Sc2GaN3 [P-3m1, No. 164], (10-10) slab, 5.5 Å film by PBE => E_vac − E_VBM 5.3 eV
ordered Al0.5Ga0.5N [Pca2_1, No. 29] by PBE => cell volume per atom 11 Å^3/atom
MgZnSe2 [R-3m], (10-10) surface, 5.5 Å film by HSEsol => calculated bandgap energy 1.9 eV
ordered InP0.5As0.5 [P2_13, No. 198], substitutional tellurium impurity at the phosphorus site (TeP), 12.5% Te by PBE => calculated gap between the highest occupied and lowest unoccupied levels 0.000 eV